Calculated properties

formula  symmetry  system  experiment  method  remark  result
ordered inverse spinel In2MgO4  P4122  -  -  r2SCAN meta-GGA  -  shear elastic modulus 58 GPa; Young modulus 155 GPa
Pd2NiTc3  Pmmn  -  -  r2SCAN meta-GGA  -  compression modulus 252 GPa
Au2PtBa2  Cmcm  -  -  r2SCAN meta-GGA  -  cell volume per atom 29 Å3/atom
KCoO2  R-3m  -  KCoO2 (tetragonal, P4/nmm): density = 3.65 g/cm³ (powder, directly measured, not X-ray density)  r2SCAN+U+rVV10  -  crystallographic density Dx 4.96 g/cm3; formation energy with respect to competing phases 45 meV atom⁻¹
MgZnGa2Al2Te2Se6  Cmm2  -  -  HSE06 hybrid DFT  -  computed lowest direct bandgap 1.49 eV; computed Eg (with SOC) 1.44 eV
Ni3Al2Si3  P4/nmm  (102) surface, no spin  -  r2SCAN meta-GGA  -  surface energy per unit area 1.5 J m⁻²
half-Heusler GaPtTa  -  (210) face  -  DFT (PBEsol)  -  surface energy per unit area 2.4 J m⁻²
beta-AlGaO3  -  -  -  r2SCAN+rVV10  with most of the surface rearranged  average surface energy of the equilibrium crystal shape 1.24 J m⁻²; percentage area of the main crystallographic form in the equilibrium habit 49 %; flatness of the Wulff construction 1.23; elongation of the equilibrium crystal habit 1.14; degree of sphericity of the equilibrium crystal habit 0.83; E_f of a 5 nm nanoparticle -2.643 eV/atom
Hf5BN3  Cm  -  -  r2SCAN meta-GGA  56% if the elements aren't told apart  percentage area of the main crystallographic form in the equilibrium habit 33 %
Ta6Hf2YN10  Pm  -  -  DFT (PBEsol)  -  ΔEf -1.4 eV/atom
Ti4GdC2O4  P2/m  (11-2) face  -  r2SCAN meta-GGA  -  surface energy per unit area 1.1 J m⁻²
Zr3Sc2N5  I4/mmm  -  -  r2SCAN meta-GGA  -  shear elastic modulus 173 GPa; Young modulus 420 GPa